An F atom (bonded to W; one of 3 alike) of intact adsorbed WF6 on hydroxylated m-ZrO$_2$($\bar{1}$11) slab with 4.5 bridge-bonded OH per nm² of surface (coverage 0.75 per nm²) was studied in HSE06 ΔSCF on r2SCAN+rVV10 geometries (remark: its lab check passed, but had no case like this; a bond of the surface opens; less sure, as electrons probably drifted into a level that the hole pulls down), where its BE(F 1s) relative to E$_{vac}$ of the surface prior to adsorption (single-line experimental calibration) equals 689.94 eV.

the reaction CCO* → CO* + C* on Mo(321) precovered with 18.9 O per nm² (1.11 nm² cell) was studied in harmonic transition-state theory on rev-vdW-DF2 (remark: this method missed its lab check on clean surfaces' barriers; the surface itself rearranges; the layer rearranges into a lower form than its reference; an adsorbed state may be short-lived; the layer has a lower arrangement that the search missed; counts from the reactant's rearranged layer; may include a further rebuilding of the surface), where its log₁₀ of the forward rate constant k$_f$ (s⁻¹) at 200 °C equals -4.0, its log₁₀ of the forward rate constant k$_f$ (s⁻¹) at 300 °C equals -1.0 and its log₁₀ of the forward rate constant k$_f$ (s⁻¹) at 400 °C equals 1.2.

Within rev-vdW-DF2, the elementary step SiClF$_3$* → SiClF$_2$* + F* at the Co/Si-terminated (110) surface of CoSi$_2$ (remark: not checked against measurements) is found to have an energy change of the surface reaction, each species adsorbed on its own of -0.48 eV.

Within DD-PBE0 on HSE06 geometries, a Fe substitutional on Ga adjacent to a N self-interstitial in GaN (charge +2, spin 2, about C1 symmetry) (remark: may be spin-contaminated) is found to have a total net spin on iron atoms of 3.68 electrons, a total net spin on gallium atoms of 0.07 electrons and a total net spin on nitrogen atoms of 0.25 electrons.

The reaction Ga-O + HBr → Ga-Br + H-O of one molecule with one Ga-O bond in vitreous InGaZnO$_4$ (at one 2 Å bond picked for a low transition state, with the attacked Ga bonded to 5 O, and the leaving O to 2 Ga and 2 In at angles of 93°, 100° and 121° to the bond) was studied in r2SCAN+rVV10 (remark: a learned potential made the glass; other bonds change too; the molecule falls apart with no barrier; the attacked bond doesn't fully break; includes a lasting rearrangement of the glass), where its zero-point contribution to the energy of reaction (referenced to the isolated molecule and pristine glass) equals 0.17 eV.

Within r2SCAN, substitutional W on an Ga site near the amorphous HfO$_2$/amorphous InGaZnO$_4$ interface (1.4 Å into the amorphous InGaZnO4 from interface 1) (remark: one site in one model; shallow levels aren't counted; includes a wider rearrangement of the stack) is found to have an equilibrium charge state over the entire bandgap of amorphous InGaZnO$_4$ of 3 e.

A substitutional As dopant adjacent to a Si self-interstitial in Si (net spin 0 μB at charge +1 and 1 μB at charge 0) was studied in HSE06 (remark: it has rearranged away from the named sites; one vibration describes it poorly; such barriers missed their lab check, and real ones can be far lower), where its height of the crossing point above the initial-state minimum in the configuration coordinate diagram, hole capture at q = 0 equals 0.05 eV and its Marcus barrier for hole capture in charge state 0 equals 0.01 eV.

Within RPBE//rev-vdW-DF2, H loss from adsorbed Rh(CH$_2$CHCH$_2$)(CO)$_2$ to give Rh(CH$_2$CHCH)(CO)$_2$* and H* on the Al/Rh termination of RhAl(110) after preadsorption of 4.0 C$_2$H$_5$/nm² (1.01 nm² cell) (remark: the layer rearranges into a higher form than its reference, and a lower one may exist; the barrier may be too high, as the path starts above the reactants' lowest state; the reactant is unbound in this method, so this means little) is found to have a barrier height from the adsorbed reactant to the transition state of 1.83 eV.

Li on Ge's site in α-quartz GeO2 (P3121) (with the pure elements as reservoirs) was studied in HSE06 (remark: not converged with the cell's size; not checked against measurements), where its ΔE$_f$(q = +3) with the Fermi energy at the VBM equals 0.06 eV.

Within r2SCAN, an O atom (bonded to 3 In and 1 Zn; 3.53 Å from the defect) at interstitial H (charge -1; as H on metal; nearest metals In at 1.8 Å, Zn at 2.5 Å, Zn at 2.6 Å, Zn at 2.7 Å and Zn at 3.2 Å) in In-Zn-O in the amorphous phase (In:Zn at. ratio 1:3) (remark: such values missed their lab check; a learned potential made the glass; usually not the lowest form at this charge) is found to have a C_Q(¹⁷O) of -2.57 MHz and a quadrupolar asymmetry parameter η$_Q$ of 0.43.

TaAl$_3$ (#139) (D022 structure, under a constant hydrostatic pressure of 8 GPa, in tension along [001], other stresses relaxed, stress and strain counted from the hydrostatic state) was studied in r2SCAN, where its transverse strain ε$_⊥$ orthogonal to [100] and the load under an applied tensile strain of 15% equals -1.7 %.

Within HSE06 on r2SCAN geometries, an O atom (bonded to 4 In; 2.73 Å from the defect) at interstitial H (charge -1; as H on metal; nearest metals In at 1.8 Å, In at 2.1 Å, Ga at 2.7 Å, Ga at 2.8 Å and In at 3.2 Å) in amorphous InGaZnO_x (In/Ga/Zn molar ratio 2/3/1) (remark: such values missed their lab check; a learned potential made the glass; the structure isn't a minimum in HSE06; usually not the lowest form at this charge; includes a lasting rearrangement of the glass) is found to have a C_Q(¹⁷O) of 1.16 MHz.

Within DD-r2SCAN, antisite Si on the N sublattice adjacent to a H interstitial defect in beta-Si$_3$N$_4$ (#176) (on the N site with 3 Si neighbours at a mean 1.74 Å, net spin 0 μB at charge +2 and 1 μB at charge +1, in a metastable form at charge +2) (remark: one charge is never the lowest (negative U); the pair isn't bound at some charges; such barriers missed their lab check, and real ones can be far lower) is found to have a Marcus barrier for electron capture in charge state +2 of 1.81 eV, a height of the crossing point above the initial-state minimum in the configuration coordinate diagram, hole capture at q = +1 of 0.07 eV and a Marcus barrier for hole capture in charge state +1 of 0.01 eV.

the reaction 2 Co(CO)3(NO)(g) + SiHCl3(g) + 3 H2(g) → Co2Si(s) + 6 CO(g) + N2(g) + 3 HCl(g) + 2 H2O(g) was studied in rev-vdW-DF2 (remark: this method missed its lab check, putting depositions too far uphill), where its E$_{elec}$(products) − E$_{elec}$(reactants) equals 1.86 eV, its Gibbs free energy of reaction at 200 °C and 1 bar partial pressure of each gas equals -2.24 eV, its Gibbs free energy of reaction at 300 °C and 1 bar partial pressure of each gas equals -3.08 eV and its Gibbs free energy of reaction at 400 °C and 1 bar partial pressure of each gas equals -3.91 eV.

the gas-phase ligand exchange SiBr2(CH3)2 + Al(CH3)3 → SiBr(CH3)3 + Al(CH3)2Br was studied in PBE0-D3(BJ)//ωB97X-D3(BJ) (remark: not checked against measurements), where its reaction enthalpy ΔH$_r$ (298 K) equals -79.8 kJ/mol.

HF$_2$⁻-induced splitting of Zr(OH)$_3$-OZr(OH)$_3$ (ZrO$_2$ model cluster) at its Zr–O bond under aqueous conditions (3 further explicit waters, etchant at 1 mol/L, a path on which the metal first binds the new group) was studied in r2SCAN-D4/SMD//B3LYP-D4 (remark: this method missed its lab check; the change with temperature is unreliable; the metal has fewer neighbors than in many solids, so may react far more easily than its film; the metal may hold too few waters; ωB97M-V's barriers on metals are below measured ones; forms with a further bridge, which can be much lower, were left out), where its log10 of the Eyring rate constant per bond (s⁻¹) at 80 °C and 1 M etchant equals 6.4.

wurtzite AlN with Mg on 16.7% of the cation sites and Si on 16.7% of the cation sites ((0001) film at +3% biaxial strain, one quasi-random Al32Mg8Si8N48 cell, lowest unconstrained path found for polarization reversal in 48 formula units) was studied in r2SCAN (remark: not checked against measurements), where its polarization switching barrier equals 72.6 meV per formula unit.

N-substituted InAs (F-43m, 3.12% N occupancy on the As site, 5.6×10²⁰ cm⁻³) (periodic array of neutral dopants, at the undoped r2SCAN+rVV10 lattice, no spin-orbit coupling) was studied in HSE06 on r2SCAN geometries (remark: this method missed its lab check), where its calculated doped-minus-undoped band gap difference using the host-like band edges equals -0.275 eV.

Within r2SCAN+rVV10, the reaction 1/2 I2(g) → I(surface) on I/Al(100) with 12.6 I atoms nm⁻² adsorbed on the originally clean surface (1.27 nm² cell) (remark: this method missed its lab check; a lower structure may exist; a rebuilt layer, which a real surface needn't reach) is found to have an average reaction energy from zero to this coverage of -1.30 eV and a mean energy of reaction for raising the coverage from 9.4 per nm² to this value of -0.84 eV.

Within optB88-vdW on rev-vdW-DF2 geometries, an ordered monolayer of the phosphonic acid C6H7O3P (R-PO(OH)2 → RPO3H* + ½ H2, R = phenyl) on bare β-Mo2N(001) (3.69 molecules per nm², 2 per cell) (remark: not checked against measurements; r2SCAN+rVV10's magnetism here may be an artefact; noisy by about 0.05 eV) is found to have a work function of the bare surface of 4.15 eV.

A Ga atom (bonded to 4 O; to 5 O without the defect; 2.32 Å from the defect) at an O vacancy (charge +2; the missing O was bonded to 1 In and 3 Ga; nearest metals In at 2.0 Å, Ga at 2.3 Å, Ga at 2.3 Å, Ga at 2.6 Å and Ga at 3.4 Å) in amorphous InGaZnO_x (In/Ga/Zn molar ratio 1/2/1) was studied in HSE06 on r2SCAN geometries (remark: such values missed their lab check; a learned potential made the glass; includes a lasting rearrangement of the glass), where its gallium-71 quadrupolar coupling C_Q equals -14.1 MHz.

Within r2SCAN ΔSCF on r2SCAN+rVV10 geometries, a Cl atom (bonded to Hf; one of 4 alike) of intact adsorbed HfCl4 on (101)-oriented α-cristobalite SiO$_2$ with 4.9 × 10¹⁴ surface OCH$_3$ groups/cm² (coverage 0.61 per nm²) (remark: its lab check passed, but had no case like this) is found to have a BE(Cl 2p3/2) relative to E$_{vac}$ of the surface prior to adsorption (single-line experimental calibration) of 203.03 eV.

polar orthorhombic (Pca21) ZrO$_2$ with Ca on 6.25% of the cation sites and compensating vacancies on 3.12% of the O sites (clamped to the polar phase's (001) plane at -2% biaxial strain, in its own lowest orientation, one quasi-random Zr30Ca2O62 cell) was studied in r2SCAN (remark: not checked against measurements), where its calculated VBM–CBM gap (counting any defect levels) equals 4.2 eV.

Within r2SCAN molecular dynamics, a primary knock-on sulfur atom in WS$_2$ (2H polytype, bonded to 3 W, 150-atom cell at 0 K, at r2SCAN+rVV10's lattice, kicked about 3° off [0001], 47° from pointing at a bonded neighbour, on a line that passes 0.2 Å from the S atom 3.1 Å ahead) (remark: not checked against measurements; may be off, as a trajectory didn't conserve energy well) is found to have a displacement threshold energy E$_d$ for creating a stable defect of any kind of 34.2 eV and a displacement threshold energy E$_d$ for creating a Frenkel pair of any atom of 34.2 eV.